Calculated properties

According to DFT-r2SCAN, Pd₂Pt₂Au₃ (C2/m) has a colour CIELAB (L*) of 85, a colour CIELAB (a*) of 1, a colour CIELAB (b*) of 5 and a colour CIELAB (C*) of 5.